formula; symmetry; system; method; remark; result
β-Ga2O3; C2/m; Pt on Ga's site, octahedral Ga site, charge +1; DFT-HSE06; -; "smallest eigenvalue of the on-site force-constant matrix of Pt 42.9 eV/Å²; middle eigenvalue of the on-site force-constant matrix of Pt 50.8 eV/Å²; on-site spring constant k_max of platinum in the direction of greatest stiffness 54.0 eV/Å²"
diamond cubic silicon; Fd3̄m; substitutional platinum (Pt_Si), q = +1, spin S = 1/2; DFT-r2SCAN; rough, as its electronic state depends on the k-points; "smallest eigenvalue of the on-site force-constant matrix of Pt 12.9 eV/Å²; middle eigenvalue of the on-site force-constant matrix of Pt 12.9 eV/Å²; on-site spring constant k_max of platinum in the direction of greatest stiffness 14.9 eV/Å²"
wurtzite aluminum nitride; P6₃mc; platinum atom occupying an aluminum lattice site (Pt_Al), q = -3, Pt displaced from the lattice site after relaxation; DFT-HSE06; -; "smallest eigenvalue of the on-site force-constant matrix of Pt 4.5 eV/Å²; middle eigenvalue of the on-site force-constant matrix of Pt 10.4 eV/Å²; on-site spring constant k_max of platinum in the direction of greatest stiffness 18.3 eV/Å²"
MgO; Fm-3m; Pt on Mg's site, neutral, 2 unpaired electrons; DFT-r2SCAN; -; on-site IFC of Pt (isotropic) 16.2 eV/Å²
3C-SiC; F-43m; Pt on C's site, charge +2; DFT-r2SCAN; -; on-site IFC of Pt (isotropic) 23.7 eV/Å²
β-Si3N4; P63/m; Pt on Si's site, charge -4, Pt relaxed off the site; DFT-PBEsol; -; "smallest eigenvalue of the on-site force-constant matrix of Pt 8.7 eV/Å²; middle eigenvalue of the on-site force-constant matrix of Pt 17.6 eV/Å²; on-site spring constant k_max of platinum in the direction of greatest stiffness 35.9 eV/Å²"
wurtzite gallium nitride; P6₃mc; platinum atom occupying a gallium lattice site (Pt_Ga), neutral defect with 3 unpaired electrons; DFT-PBEsol; -; "smallest eigenvalue of the on-site force-constant matrix of Pt 9.1 eV/Å²; middle eigenvalue of the on-site force-constant matrix of Pt 9.1 eV/Å²; on-site spring constant k_max of platinum in the direction of greatest stiffness 10.6 eV/Å²"